DFT results

[r²SCAN] nitrogen on the oxygen site with added fluorine near the interface of a-Al2O3 on a-InGaZnO4, 6.5 Å into the amorphous InGaZnO4 from interface 1 (remark: one site in one model; one charge is only metastable; the glass itself may hold the carrier; includes a wider rearrangement of the stack; the same calculation in HSE06 missed its lab check): E(0/-1) − E_V, with E_V of amorphous InGaZnO4 = 1.74 eV
[TASK] an O vacancy with added 2 Cl near the interface of amorphous SiO2 on amorphous InGaZnO4 (model 2), 1.2 Å into the amorphous InGaZnO4 from interface 1 (remark: one site in one model; includes a wider rearrangement of the stack; the same calculation in HSE06 missed its lab check): E(+2/0) − E_V, with E_V of amorphous InGaZnO4 = 0.26 eV
[HISS] missing O atom near the interface of amorphous HfO2 with amorphous InGaZnO4, 2.4 Å into the amorphous InGaZnO4 from interface 1 (remark: one site in one model; one charge is only metastable; the glass itself may hold the carrier; includes a wider rearrangement of the stack; a lower structure may be missing; the same calculation in HSE06 missed its lab check): E(+2/0) − E_V, with E_V of amorphous InGaZnO4 = 3.78 eV